{"formula": "AlInSb₂", "sg": "R3m", "xc": "B3PW91", "theoretical electronic band gap [eV]": 1.35}
{"formula": "Mo3S5Te", "sg": "P3m1", "xc": "HSE", "theoretical electronic band gap [eV]": 0.00}